First-principles data

According to RPBE at r2SCAN's lattice, B on Al's site next to Y on Al's site in wurtzite AlN (P63mc) (charge +1, Cs symmetry, local vibrational mode: the highest of 2, mainly a stretch of N-B) has a vibrational frequency in the harmonic approximation of 1093 cm^-1.
At the r²SCAN level, AlAs (F4̄3m) (uniaxial tension along [100] superimposed on a constant hydrostatic pressure of 8 GPa, other stress components relaxed, stress and strain relative to the hydrostatic state) (remark: past the first instability in r2SCAN) shows a volume change at 22.5% tensile strain of 8.2 %, a volume change at 25% tensile strain of 9.5 %, a volume change at 27.5% tensile strain of 10.8 %, a volume change at 30% tensile strain of 11.1 %, a volume change at 32.5% tensile strain of 10.8 % and a volume change at 35% tensile strain of 8.7 %.
At the rev-vdW-DF2 level, the band of the antisymmetric Si-N stretch of NH bonded to two Si (mixed with the bend of NH bonded to two Si; 9 modes per cell) on (0001)-oriented β-Si₃N₄ with 6.0 NH₂ and 6.0 NH surface species per nm² (supercell cross-section 1.5 nm²) shows a mean length of the bonds involved in the stretch of 1.718 angstrom.
At the rev-vdW-DF2 level, an ordered monolayer of the phosphonic acid C4H11O3P (R-PO(OH)2 → RPO3H* + ½ H2, R = butyl) on Ta-terminated (0001) face of θ-TaN (molecular coverage 3.84 nm⁻², 2 per periodic cell) (remark: this kind of calculation missed its lab check; such tilts were far too large; a head's P has sunk onto the metal, so it's no plain phosphonate; a proton has passed between the heads, so the equation gives their average form) shows a mean polar angle of the tail axes w.r.t. the surface normal of 56 degrees.
At the PBEsol on HSE06 geometries level, a complex of a substitutional hafnium impurity at the silicon site and a substitutional phosphorus impurity at the silicon site (Hf(Si)–P(Si)) in α-quartz SiO₂ (charge 0, spin 1/2, about C1 symmetry, nucleus: P with 4 O at 1.58 to 1.73 Å, part of the defect and with the most spin) (remark: this charge is never the stable one) shows a Voronoi spin population of the atom of 0.520 electrons.
According to rev-vdW-DF2, an ordered monolayer of the aminosilane C10H16F9NSi (O-H* + R-SiMe2(NMe2) → O-SiMe2R* + HNMe2, R = 1H,1H,2H,2H-perfluorohexyl) on 4H-SiC(0001) surface with 1 ML OH (one per outermost Si atom) (molecular coverage 2.04 nm⁻², 1 per periodic cell) (remark: this kind of calculation missed its lab check; on the hexagonally stacked one of this polytype's two terraces) has a monolayer height, measured from the uncoated surface's highest atom to the molecules' highest atom with H omitted of 7.9 angstrom.
At the r2SCAN with a full core hole level, an O atom (neighbours Zn at 2.00 Å (which has 4 O), In at 2.11 Å (5 O), In at 2.19 Å (6 O), In at 2.41 Å (5 O); 3.24 Å from the defect) at an O vacancy (charge 0; the missing O was bonded to 3 In; nearest metals In at 1.7 Å, In at 1.8 Å, In at 2.1 Å, In at 3.5 Å and In at 3.8 Å) in indium zinc oxide (amorphous, 5 In per 1 Zn) (remark: such values missed their lab check; a learned potential made the glass; it may ionize in a larger cell) shows an O K-edge absorption onset shift relative to the same atom without the defect of 0.06 eV and a shift in the center of gravity of the O K-edge absorption relative to the same atom without the defect of 0.02 eV.
At the transition-state theory with Eckart tunneling on ωB97M-V//ωB97X-D3(BJ) level, the gas-phase protolysis BBr3 + CH3CH(CH3)OH → BBr2OCH(CH3)2 + HBr (remark: this method missed its lab check on rates) shows a common logarithm of the high-pressure limiting rate coefficient in cm³ molecule⁻¹ s⁻¹ at 100 °C of -15.4, a common logarithm of the high-pressure limiting rate coefficient in cm³ molecule⁻¹ s⁻¹ at 200 °C of -15.3, a common logarithm of the high-pressure limiting rate coefficient in cm³ molecule⁻¹ s⁻¹ at 300 °C of -15.3 and a common logarithm of the high-pressure limiting rate coefficient in cm³ molecule⁻¹ s⁻¹ at 400 °C of -15.3.
At the transition-state theory on HSE06-D3(BJ)//r2SCAN+rVV10 level, the reaction O-Zr(C5H5)(NMe2)2* + H2O → O-Zr(C5H5)(NMe2)(OH)* + HNMe2 (co-reactant's ligand exchange; following O-H* + ZrCp(NMe2)3 → O-Zr(C5H5)(NMe2)2* + HNMe2; the grafted Zr is bonded to two O and one OH of the surface) on hydroxylated monoclinic ZrO2(001), with 7.5 bridging OH per nm² (1.07 nm² cell) (remark: r2SCAN+rVV10 missed its lab check on barriers; a higher saddle may lie on the way; the barrier may be largely the molecule's release from another site) shows a log10 of the reaction rate per free site (s⁻¹) from the gas phase at 1 Torr and 100 °C of 0.9, a log10 of the reaction rate per free site (s⁻¹) from the gas phase at 1 Torr and 200 °C of 1.1, a log10 of the reaction rate per free site (s⁻¹) from the gas phase at 1 Torr and 300 °C of 1.3, a log10 of the reaction rate per free site (s⁻¹) from the gas phase at 1 Torr and 400 °C of 1.4, a log10 surface reaction rate constant (s⁻¹, from the adsorbed state, 100 °C) of 1.6 and a log10 surface reaction rate constant (s⁻¹, from the adsorbed state, 200 °C) of 3.9.
According to TASK on r2SCAN geometries, Cl-doped wurtzite CdS (P6₃mc) with 6.25% of the S sites replaced by Cl (1.2×10²¹ cm⁻³) (periodically repeated neutral impurity, at the pure host's r2SCAN+rVV10 lattice constants, SOC not included) (remark: not checked against measurements) has a change in VBM energy due to doping, with the host atom cores as reference of -0.040 eV, a fraction of spectral weight preserved at the valence band edge of 87 %, a chlorine character of the valence band edge of 0.3 %, a ΔEC on doping (host-core aligned) of -0.197 eV, a remaining spectral weight at the bottom of the conduction band of 98 % and a Cl character of the CBM of 2.2 %.
At the r²SCAN level, O interstitial near the amorphous Al₂O₃/amorphous InGaZn₄O₇ interface (4.4 Å from interface 1 in a-Al₂O₃, bonded to 3 Al for q = +2 and to 4 Al for q = -2) (remark: one site in one model; the glass itself may hold the carrier; the defect moves or rebonds away from this site; the same calculation in HSE06 missed its lab check) shows a defect level (0/-2) above EV of a-InGaZn₄O₇ of 0.60 eV.
At the harmonic transition-state theory on optB88-vdW//rev-vdW-DF2 level, the reaction (CH3)2NNH2* → N(CH3)2* + NH2* on Ru(0001) precovered with 1.3 dmbd per nm² (1.59 nm² cell, dmbd: 2,3-dimethylbutadiene) (remark: the same calculation in rev-vdW-DF2 missed its lab check on clean surfaces' barriers; may be too fast, as any rise to the separated fragments isn't counted) shows a log10 of the rate constant of the forward reaction in s⁻¹ at 200 °C of 9.9, a log10 of the rate constant of the forward reaction in s⁻¹ at 300 °C of 10.5 and a log10 of the rate constant of the forward reaction in s⁻¹ at 400 °C of 10.9.
At the r²SCAN level, polar orthorhombic (Pca21) ZrO₂ with Al on 3.12% of the cation sites and V on 3.12% of the cation sites (σ = 0, Zr₃₀AlVO₆₄ SQS (one configuration), monodomain, direction 1 = longest axis, direction 3 = +P defined from the fluorite structure) (remark: not checked against measurements) shows a d33 piezoelectric coefficient of -2.0 pm/V, a d31 piezoelectric coefficient of -7.8 pm/V, a d32 piezoelectric coefficient of -2.5 pm/V, a d15 piezoelectric coefficient of -9.2 pm/V, a d24 piezoelectric coefficient of 13.3 pm/V and a substrate-clamped piezoelectric response d33,f along c of -4.61 pm/V.
According to r2SCAN ΔSCF on r2SCAN+rVV10 geometries, a Ru atom (bonded to 8 C) of intact adsorbed RuCpEt(CO)2 on clean TiN(100) (coverage 0.86 × 10¹⁴ cm⁻²) (remark: its lab check passed, but had no case like this; its calibration, in a metal, may not carry over; less sure for a transition metal in a compound) has a Ru 3d5/2 core-level binding energy (CLBE, Fermi-level reference, aligned to one measured peak) of 281.17 eV.
At the r²SCAN level, an extra Co atom in organosilicate glass (SiCOH) with one methyl group to three Si (charge 0, mean over cells) (remark: the glass is a bond-switching model; an electronic state is unsure) shows a Bader charge on the cobalt (Co) atom at the migration transition state of 0.39 e, a total magnetisation at the diffusion saddle point of 2.3 Bohr magnetons, a minimum Co–neighbour separation at the saddle point of the migration path of 1.82 angstrom and an elastic strain energy of the glass network at the migration transition state of 2.42 eV.
At the RPBE ΔSCF on r2SCAN+rVV10 geometries level, a C atom (bonded to 3 C) of intact adsorbed Ru(EtCp)2 on bare Cu(100) (coverage 0.99 per nm²) (remark: its lab check passed, but had no case like this; partly dissociated, with a bond stretched by over 18%) shows a C 1s core-level binding energy (CLBE, Fermi-level reference, aligned to one measured peak) of 284.50 eV.